First-principles data

| crystal | symmetry | system | functional | remark | result |
|---|---|---|---|---|---|
| NbC | Fm3̄m | Bi diffusing by the vacancy mechanism, occupying the C lattice site, associated with a missing C atom | r2SCAN meta-GGA | - | Bader charge of Bi (in the lowest state) -0.55 e; magnetic moment of Bi (in the lowest state) 0 μB; relaxation volume (in the lowest state) 19.5 Å³; shortest Bi-Nb distance (in the lowest state) 2.57 Å; shortest Bi-C distance (in the lowest state) 3.05 Å |
| Mo₂C | Pbcn | Bi dopant on a C site | r2SCAN meta-GGA | - | Bader charge of Bi -0.26 e; magnetic moment of Bi 0 μB; relaxation volume 21.7 Å³; shortest Bi-Mo distance 2.52 Å; shortest Bi-C distance 2.81 Å |
| an extra Bi atom in amorphous Ta50Si20N30 | - | relaxed from the largest voids, mean over sites | r2SCAN meta-GGA | a learned potential made the glass | Bader charge of Bi (at rest) -0.40 e; Bader volume of Bi (at rest) 24.7 Å³; magnetic moment of Bi (at rest) 0 μB; distance from Bi to its nearest atom (at rest) 2.75 Å |
| NiAl | Pm3̄m | Bi diffusing by the vacancy mechanism, occupying the Al lattice site, associated with a missing Al atom | r2SCAN meta-GGA | - | Bader charge of Bi (at the transition state) -0.08 e; magnetic moment of Bi (at the transition state) 0 μB; relaxation volume (at the transition state) 12.2 Å³; shortest Bi-Ni distance (at the transition state) 2.56 Å; shortest Bi-Al distance (at the transition state) 2.93 Å |
| ZrC | Fm3̄m | Bi dopant on a C site | r2SCAN meta-GGA | - | Bader charge of Bi -0.89 e; magnetic moment of Bi 0 μB; relaxation volume 24.1 Å³; shortest Bi-Zr distance 2.63 Å; shortest Bi-C distance 3.37 Å |
| TaN | P-62m | Bi migration by the vacancy mechanism, on Ta's site, paired with a vacancy of Ta | r2SCAN meta-GGA | - | Bader charge of Bi (in the lowest state) 0.70 e; magnetic moment of Bi (in the lowest state) 0 μB; relaxation volume (in the lowest state) 3.2 Å³; shortest Bi-N distance (in the lowest state) 2.25 Å |
| NbN | P6̄m2 | Bi diffusing by the vacancy mechanism, occupying the Nb lattice site, associated with a missing Nb atom | r2SCAN meta-GGA | - | Bader charge of Bi (at the transition state) 1.05 e; magnetic moment of Bi (at the transition state) 0.01 μB; relaxation volume (at the transition state) 6.9 Å³; shortest Bi-N distance (at the transition state) 2.30 Å; shortest Bi-Nb distance (at the transition state) 2.85 Å |
| Ti₂AlC | P6₃/mmc | Bi dopant on a Ti site | r2SCAN meta-GGA | - | Bader charge of Bi -0.54 e; magnetic moment of Bi 0 μB; relaxation volume 9.7 Å³; shortest Bi-Al distance 2.80 Å; shortest Bi-C distance 2.81 Å; shortest Bi-Ti distance 3.18 Å |